DFT results

Formula; Space group; Case; Theory; DOS near EF (about ±0.4 eV) [states/eV per atom]
Cu6LaNi6; C2/m; neutral Cu monovacancy (site 3 of 3), 26-site supercell; DFT (PBEsol); 0.890
Ge3La2Zn6; P-62m; -; BEEF-vdW; 0.198